compound	space group	method	hole mass (along b) [m_e]	hole mass (along c) [m_e]	hole mass (along a) [m_e]
Ca3GaAs3	Pnma	r2SCAN meta-GGA	0.20	0.88	1.0